DFT-r2SCAN predicts that In on B's site at the B core of the 30° Shockley partial in BP (F-43m) (Burgers vector 1/6⟨112⟩, line along ⟨110⟩, glide plane (111), core structure: glide set, with its core atoms paired along the line, one defect per 12.8 Å of line) has a shortest interatomic distance from In in the bulk crystal (charge state 0) of 2.32 Å, a Löwdin atomic charge on In in the bulk (q = 0) of 0.24 e and a ΔV_rel (bulk, q = 0) of 22.2 Å3.
DFT-PBEsol predicts that In solute substituting for Pd at the edge dislocation with Burgers vector 1/2⟨110⟩ in palladium (Pd) (Fm-3m, cubic) (b = 1/2⟨110⟩, line direction ⟨112⟩, slip plane (111), defect spacing of 9.5 Å along the line) has a nearest-neighbor distance of In at the dislocation core of 2.72 Å, a Löwdin atomic charge of In at the dislocation core of -0.54 e, a distance of the lowest-energy site from the dislocation core centre of 3.5 Å and an excess Voronoi volume of its most stable site in the clean dislocation core of 3.8 %.